Simulation summary

* MgScIrCu (F-43m): r²SCAN electrical resistivity at 300 K 13.5 micro-ohm cm
* Pt3Ag2Cu (P-3m1): GGA-PBEsol electrical resistivity at 300 K 3.6 micro-ohm cm
* MgLaPd2Si (I-4m2): GGA-PBEsol electrical resistivity at 300 K 52.5 micro-ohm cm
* V2Mo (Fmmm): GGA-PBEsol electrical resistivity at 300 K 10.2 micro-ohm cm
* AuAg3 (P63/mmc): r²SCAN electrical resistivity at 300 K 3.0 micro-ohm cm
* Rh3CuAl4 (P4/mmm): GGA-PBEsol electrical resistivity at 300 K 6.2 micro-ohm cm
* Ti2WSi6 (C222): GGA-PBEsol electrical resistivity at 300 K 15.3 micro-ohm cm
* TiMoN2 (Pmmn): GGA-PBEsol electrical resistivity at 300 K 21.9 micro-ohm cm
* Ta2GeSi3 (P4/nmm): GGA-PBEsol electrical resistivity at 300 K 10.3 micro-ohm cm; vs experimental value: TaGe0.5Si1.5 (alloy, P6222): resistivity = 73 μΩ cm (298 K)
* Ti2InC (P63/mmc), +3.6% biaxial strain in the (10-10) plane: GGA-PBEsol electrical resistivity at 300 K 14.5 micro-ohm cm; vs experimental value: unstrained Ti2InC (P63/mmc): resistivity = 20 μΩ cm (300 K)
* Mo4AuC2As (P-6m2), on the lattice of Ta4AuC2As: GGA-PBEsol (remark: doubtful) electrical resistivity at 300 K 105.0 micro-ohm cm
* rock-salt ZrC: r²SCAN electrical resistivity at 300 K 18.4 micro-ohm cm; vs experimental value: resistivity = 70 μΩ cm (cubic)
* PtAuAg2 (P4mm): r²SCAN electrical resistivity at 300 K 4.0 micro-ohm cm
* face-centered cubic Pt, +3% axial strain along [001] at fixed cross-section: GGA-PBEsol electrical resistivity at 300 K 9.3 micro-ohm cm; vs experimental value: unstrained Pt (Fm-3m): resistivity = 9.81 μΩ cm (273 K, bulk metal)
* Mo2GaC MAX phase: GGA-PBEsol electrical resistivity at 300 K 26.3 micro-ohm cm
* Sr2MgIn3 (Cm): GGA-PBEsol electrical resistivity at 300 K 44.8 micro-ohm cm
* Mo2RuNi (P4/mmm): r²SCAN electrical resistivity at 300 K 13.2 micro-ohm cm
* TaMoSi (Fmmm): r²SCAN electrical resistivity at 300 K 61.9 micro-ohm cm
* fcc Pd, (110) in-plane biaxial strain of -1.6%: r²SCAN electrical resistivity at 300 K 8.8 micro-ohm cm; vs experimental value: unstrained Pd (fcc, Fm-3m): resistivity = 10.8 μΩ cm (273 K)
* Zr4CN2O (P2/m): GGA-PBEsol electrical resistivity at 300 K 17.6 micro-ohm cm
* NbWAl (Cmcm): GGA-PBEsol electrical resistivity at 300 K 15.0 micro-ohm cm
* Mo3C2 (C2/m): GGA-PBEsol electrical resistivity at 300 K 64.2 micro-ohm cm; vs experimental value: Mo3C2 (phase not stated): resistivity = 49 μΩ cm (298 K)
* PtPd (I41/amd): r²SCAN electrical resistivity at 300 K 16.1 micro-ohm cm
* VWRhPt (Pmmm): GGA-PBEsol electrical resistivity at 300 K 9.9 micro-ohm cm